Simulation summary

| Formula | Symmetry | System | Method | Remark | Result |
|---|---|---|---|---|---|
| free-standing Hf₀.₅Zr₀.₅O₂ slab (parent phase: monoclinic P21/c, orientation: (001), cation layers: 6) | - | Hf and Zr in alternate planes, with 1 H2O taken up on each face per 27 Å² cell | r2SCAN on r2SCAN+rVV10 geometries | the same calculation in r2SCAN+rVV10 missed its lab check | surface energy σ (mean of both faces, relative to the crystal and free H2O at 0 K) 0.44 J/m²; E_ads per H₂O on the clean slab (negative if exothermic) -2.045 eV |
| polar orthorhombic (Pca21) Hf0.5Zr0.5O2 with Se on 3.12% of the anion sites | - | stress-free, one quasi-random Hf16Zr16O62Se2 cell | r²SCAN | not checked against measurements | Hill-averaged bulk modulus 199 GPa; arithmetic mean of the Voigt and Reuss shear moduli 94 GPa |
| a-SiO₂ (4.1 OH/nm²) | - | reaction O-H* + Mo(cht)(CO)3 → O-Mo(CO)3(cht·H)* (Mo(cht)(CO)3 = tricarbonyl(cycloheptatriene)molybdenum) at a full inhibitor layer of (dimethylamino)trimethylsilane (bound by SiMe3(NMe2) + H* → SiC3H9* + C2H7N; 2.8 per nm²), less one molecule per cell,, 1.45 nm² cell, gas at 10 Pa | transition-state theory on HSE06-D3(BJ)//r2SCAN+rVV10 | not checked against measurements; from a constrained structure, not a true saddle; one patch of a glass that a learned potential made; the product can fall back, so it assumes a further step that takes 1 s; the slab has a lower form; with estimated vibrations | log10(r_net / s⁻¹) per site at 150 °C, competing reactions neglected -14.3; log10(r_net / s⁻¹) per site at 250 °C, competing reactions neglected -14.2; log10(r_net / s⁻¹) per site at 350 °C, competing reactions neglected -14.2 |
| amorphous In-Ga-Zn oxide (In:Ga:Zn = 1:1:2) | - | In atom (neighbours O at 2.06, 2.08, 2.19 and 2.26 Å; H at 1.81 Å; nearest metal Zn at 2.85 Å; 1.81 Å from the defect) at an O vacancy holding two H (charge +1; as two H on metals; the missing O was bonded to 1 In and 3 Zn; nearest metals Zn at 1.8 Å, Zn at 2.1 Å, In at 2.1 Å, Zn at 2.6 Å and Zn at 3.5 Å) | HSE06 on r2SCAN geometries | a learned potential made the glass; this method's Ga and In couplings were 30 to 70% too small in two measured radicals; the isotropic part lacks core polarization; this form is never the stable one in HSE06 | isotropic hyperfine constant A_iso of ¹¹⁵In 256 MHz; ¹¹⁵In A-tensor principal value (smallest by absolute value) 222 MHz; ¹¹⁵In hyperfine interaction along the principal axis of second-strongest coupling 227 MHz; principal ¹¹⁵In hyperfine coupling constant of greatest magnitude 319 MHz |
| gaseous Rh(NH3) | - | name: amminerhodium | binary-encounter-Bethe (BEB) theory on Hartree-Fock orbitals with an ωB97M-V threshold | not checked against measurements; Hartree-Fock's electronic state may differ from DFT's | total electron-impact ionization cross section at 8 eV 0.903 Å²; total electron-impact ionization cross section at 10 eV 1.65 Å²; total electron-impact ionization cross section at 12 eV 2.58 Å²; total electron-impact ionization cross section at 15 eV 3.88 Å²; total electron-impact ionization cross section at 20 eV 5.61 Å²; total electron-impact ionization cross section at 30 eV 7.85 Å² |
| a-HfO₂ | - | reaction Hf-O + NH3 → Hf-NH2 + H-O of one molecule with one Hf-O bond, mean over 3 typical bonds | r2SCAN on r2SCAN+rVV10 geometries | the same calculation in r2SCAN+rVV10 missed its lab check on reaction energies; a learned potential made the glass; the search is unsure in glasses with a metal; at some sites the attacked bond doesn't fully break | E(product) − E(empty glass) − E(free molecule) 1.93 eV |
| β-Si3N4 | P63/m | Y on Si's site, net spin 1 μB at charge 0 and 0 μB at charge -1 | r²SCAN | - | ΔQ (0/-1) 0.87 amu^½ Å; peak atomic displacement for the 0/-1 charge-state pair 0.08 angstrom |
| wurtzite-type Al₀.₆₇Sc₀.₃₃N with magnesium substituted on 4.17% and silicon on 4.17% of the cation sites | - | stress-free, one quasi-random Al28Sc16Si2Mg2N48 cell, single domain | r²SCAN | not checked against measurements | elastic constant C11 304 GPa; elastic constant C12 143 GPa; elastic constant C13 129 GPa; elastic constant C33 209 GPa; elastic constant C44 99 GPa |
| Si₂₂C₂₂O₃₃H₆₆ model of organosilicate glass (SiCOH) with a methyl-to-silicon ratio of 1 | - | one H2O molecule, at one cell's bottleneck, centred 1.65 Å from the nearest atom of the undisturbed glass, closest contact H to H 2.07 Å | r2SCAN on r2SCAN+rVV10 geometries | not checked against measurements; the glass is a bond-switching model; a lower path may be missing | activation energy for permeation, from the gas phase to the top of the easiest path through the glass 0.01 eV; activation energy for diffusion, from the most stable site to the top of the easiest path through the glass 0.42 eV |
| neutral Li atom interacting with a neutral Tc atom in vacuum | - | lowest electronic state found | scalar-relativistic r2SCAN | - | E(next) − E(lowest) for the electron configurations found at R = 0.1 Å 0.17 eV; E(next) − E(lowest) for the electron configurations found at R = 0.125 Å 0.16 eV; E(next) − E(lowest) for the electron configurations found at R = 0.15 Å 0.11 eV; E(next) − E(lowest) for the electron configurations found at R = 0.2 Å 0.47 eV; E(next) − E(lowest) for the electron configurations found at R = 0.25 Å 0.83 eV; E(next) − E(lowest) for the electron configurations found at R = 0.3 Å 0.14 eV |
| neutral He atom interacting with a neutral Tl atom in vacuum | - | lowest electronic state found | scalar-relativistic r2SCAN | - | highest occupied molecular orbital (HOMO) energy at r = 0.1 Å -5.42 eV; highest occupied molecular orbital (HOMO) energy at r = 0.125 Å -5.38 eV; highest occupied molecular orbital (HOMO) energy at r = 0.15 Å -5.35 eV; highest occupied molecular orbital (HOMO) energy at r = 0.2 Å -5.32 eV; highest occupied molecular orbital (HOMO) energy at r = 0.25 Å -5.28 eV; highest occupied molecular orbital (HOMO) energy at r = 0.3 Å -5.21 eV |
| polar orthorhombic (Pca21) HfO₂ with Y on 6.25% of the cation sites and compensating vacancies on 1.56% of the O sites | - | (111) film at -2% biaxial strain, one quasi-random Hf30Y2O63 cell, single domain, axis 1 the long one and 3 along the polarization as counted from fluorite | r2SCAN+rVV10 | not checked against measurements | elastic constant C11 431 GPa; elastic constant C22 413 GPa; elastic constant C33 403 GPa; elastic constant C23 142 GPa; elastic constant C13 144 GPa; elastic constant C12 182 GPa |
| an O dangling bond (backed by one Si) near the interface of SiO2 on Si(001) (model 3) | - | 5.4 Å into the amorphous SiO2 from interface 1 | HSE06 | one site in one model; this method missed its lab check | isotropic hyperfine coupling constant A_iso of the 17O nucleus with the most spin density, charge state 0 -36.1 MHz |
| decomposition of adsorbed Al(CH₃CH(CH₂)CH₃)F₂ to adsorbed AlF₂ and CH₃CH(CH₂)CH₃ on aluminum-terminated Al₃Ta(110) | - | - | optB88-vdW//rev-vdW-DF2 | this method puts whole depositions too far uphill | surface reaction energy ΔE, each adsorbate in its own cell 0.86 eV |
| pristine GaN (101̄0) facet | - | surface Ga atom (bonded to 3 N, and to Cl of the adsorbate; level with the adsorbate-free surface's top heavy atom) beside reacted SiH2Cl2 (split into ClH2Si (on Ga and N) and Cl (on Ga)), coverage 1.01 per nm² | r2SCAN+rVV10 | other products may be lower | minimum Ga–N bond length 1.91 angstrom; d_max(Ga–N) 2.00 angstrom; d(Ga–Cl_ads) 2.20 angstrom |
| gaseous MoCl5(NH2) | - | name: amidopentachloromolybdenum | r2SCAN-D4//ωB97X-D3(BJ) | not checked against measurements | vertical ionization energy 9.89 eV; AIE (cation rearranges) 9.08 eV; VEA 3.59 eV; electron affinity (adiabatic) 4.10 eV; negative-ion vertical detachment energy 4.10 eV |